Computed values

Q: What does r2SCAN give for a dilute Ca impurity in Sc5Ge4 (space group Pnma) (remark: it replaces Sc)?
A: The solution enthalpy at the solid solubility limit is 0.35 eV and the volume change of the host lattice is 6.2 Å³ per solute atom.

Q: What does r²SCAN+rVV10 with HSE06 band edges give for zinc replacing copper in Cu2MgSiTe4 (space group I-42m) (at the defect's most favorable μ limit) (remark: further charges may be stable)?
A: The ΔHf (EF = E_VBM + Eg/2) is 0.68 eV.

Task: estimate the r²SCAN+rVV10 with HSE06 band edges result for a potassium interstitial in K2GeAs2 (space group Ibam) (at the defect's most favorable μ limit).
Answer: energy of formation for net charge +1 with the electron chemical potential at the VBM 0.26 eV and energy of formation for net charge 0 with the electron chemical potential at the VBM 1.67 eV

Task: estimate the r²SCAN+U result for the (0 0 1) face of inverse trirutile Cr2TeO6 (terminated by CrO2 over TeO2).
Answer: surface formation energy 1.9 J/m²